{"formula": "LiNbO3", "sg": "C2/m, no. 12", "xc": "DFT-PBE", "shortest distance from Nb to another atom [Å]": 1.949}
{"formula": "YNb", "sg": "Cm", "xc": "DFT-PBE", "shortest distance from Nb to another atom [Å]": 2.600}